First-principles data

AgNaLa₂Ba₂S₆ (Amm2) / BLYP (remark: doubtful: it includes the strain energy of another functional's geometry) / formation energy referenced to the Cmcm phases of BaLaAgS₃ and BaLaNaS₃: -0.720 meV per atom